{"formula": "As2BaLi2", "sg": "No. 139", "case": "Mg_Li defect, 1 out of 18", "xc": "HSE", "remark": "doubtful", "computed largest energy gap near the Fermi level [eV]": 0.373, "total spin moment m_s of the cell [μ_B]": 1}
{"formula": "A15 trimolybdenum silicide", "xc": "DFT-LDA", "average DOS within approximately ±0.4 eV of the Fermi level [states/eV per atom]": 0.495}
{"formula": "CdHg2S3", "sg": "No. 44", "xc": "MACE-MPA-0 (machine-learned potential)", "E_form [eV atom⁻¹]": -0.3}
{"formula": "Cs7Fe4F15", "sg": "P21/c", "case": "Ga substituting for Fe (site 1 of 2), 1 in 8", "xc": "GGA-PBEsol", "total spin moment m_s of the cell [μ_B]": 27, "largest on-site spin moment [μ_B]": 3.419}
{"formula": "aluminium vanadate", "sg": "No. 216", "case": "Cd_Al defect, 1 out of 8", "xc": "BEEF-vdW", "remark": "doubtful: it includes the strain energy of another functional's geometry", "energy of substitution [eV]": 6.8}
{"formula": "YSbS3", "sg": "P21/m", "case": "(010) surface, 12.2 Å film", "xc": "HSE", "E_surf [J m⁻²]": 0.4}
{"formula": "Br5Cs2Tl3", "sg": "No. 12", "case": "S_Br defect (next to 2 Tl), 1 out of 15", "xc": "r²SCAN", "total spin moment m_s of the cell [μ_B]": 1, "largest on-site spin moment [μ_B]": 0.428}
{"formula": "gamma′-Co3Ta", "case": "Ni_Co defect, 1 out of 24", "xc": "GGA-PBEsol", "energy of substitution [eV]": -0.1}